r2SCAN predicts that a H interstitial defect complexed with an In substitutional in diamond-cubic germanium (space group Fd-3m, no. 227) (at the measured lattice, charge 0) has a Bader partial charge q on one germanium atom lying 4.3 Å from the defect center of 0.00 e, an average net Bader charge of 2 germanium atoms at a distance of 4.4 Å from the defect centre of 0.00 e, an average net Bader charge of 3 germanium atoms at a distance of 4.5 Å from the defect centre of 0.00 e and an average net Bader charge of 2 germanium atoms at a distance of 4.6 Å from the defect centre of 0.01 e.